Calculated properties

With r2SCAN, we obtain for Cu3 K3 P2 (R3̄m) a ΔE_f of -0.42 eV per atom.
With r²SCAN+rVV10, we obtain for Pb2Bi2HgTe5 (R-3m) a ΔE_f of -0.31 eV per atom.
With PBEsol, we obtain for Bi2 Li1 O6 Sb1 (R3) a ΔE_f of -1.49 eV per atom.
Calculations on Cu1 Rb1 Se4 Sm2 (Cmcm) with r2SCAN yield a ΔE_f of -1.76 eV per atom.
With r2SCAN, we obtain for K2 Mo1 O6 Ti1 (R3m) a ΔE_f of -2.54 eV per atom.
With r²SCAN+D4, we obtain for GaGeTe (R-3m) a ΔE_f of -0.28 eV per atom.
With r2SCAN, we obtain for Ge3 Pt2 (Pnma) a ΔE_f of -0.41 eV per atom.
With r2SCAN, we obtain for L21 Fe2CoSi (Fm-3m) a ΔE_f of -0.14 eV per atom.
Calculations on RbNa2Nb3O9 (P3c1) with r²SCAN+rVV10 yield a ΔE_f of -2.75 eV per atom.
With r2SCAN, we obtain for Bi2 Nb3 Rb1 Sn2 (R3̄m) a ΔE_f of -0.25 eV per atom.
Calculations on In1 Li2 Zr1 (Fm3̄m) with r2SCAN yield a ΔE_f of -0.11 eV per atom.
With r²SCAN+rVV10, we obtain for As1 Ca1 Na1 (P4/nmm) a ΔE_f of -0.91 eV per atom.
With PBE, we obtain for Na2Zn2AlAs3 (P63mc) a ΔE_f of -0.44 eV per atom.
Calculations on N2 O1 Ti3 (Immm) with r2SCAN yield a ΔE_f of -2.19 eV per atom.
With r²SCAN+rVV10, we obtain for Li3Pt2Bi2 (P-4m2) a ΔE_f of -0.50 eV per atom.
Calculations on Lu1 Mg2 Ni1 (Fm3̄m) with PBEsol yield a ΔE_f of 0.11 eV per atom.
With PBEsol, we obtain for B2 C3 Th3 (P2/m) a ΔE_f of -0.42 eV per atom.
With r²SCAN+rVV10, we obtain for defect chalcopyrite cadmium indium telluride (I4̄) a ΔE_f of -0.47 eV per atom.
With r2SCAN, we obtain for Nb1 Ni2 P2 Sc1 (P2₁/m) a ΔE_f of -1.08 eV per atom.
With r2SCAN, we obtain for TiBeSi (P-6m2) a ΔE_f of -0.55 eV per atom.
With r²SCAN+D4, we obtain for Cd1 Cl4 Zn1 (I4̄) a ΔE_f of -1.37 eV per atom.
With r2SCAN, we obtain for LiInSe (Aem2) a ΔE_f of -0.80 eV per atom.
Calculations on Cu2 K1 Sb4 (Fddd) with r²SCAN+rVV10 yield a ΔE_f of -0.09 eV per atom.
With r2SCAN, we obtain for Cl2 Li1 N1 Sr2 (P3̄m1) a ΔE_f of -1.80 eV per atom.
With r2SCAN, we obtain for Pt1 Zr2 (Fd3̄m) a ΔE_f of -0.79 eV per atom.
Calculations on Be1 Br1 Cl1 (Cmc2₁) with r²SCAN+rVV10 yield a ΔE_f of -1.42 eV per atom.
With r²SCAN+D4, we obtain for zirconium tritelluride (ZrTe₃) (Pmmn) a ΔE_f of -0.82 eV per atom.
With rev-vdW-DF2, we obtain for I1 Mo1 Se1 Te3 (P1̄) a ΔE_f of -0.24 eV per atom.
With r²SCAN+rVV10, we obtain for Hg1 S4 Sb2 (C2/m) a ΔE_f of -0.25 eV per atom.
Calculations on Ti2NbRe (Fm-3m) with r2SCAN yield a ΔE_f of -0.13 eV per atom.
With r²SCAN+rVV10, we obtain for SnHPO₃·H₂O (P1) a ΔE_f of -1.43 eV per atom.
Calculations on In3 Li1 (P6₃/mmc) with PBE yield a ΔE_f of -0.14 eV per atom.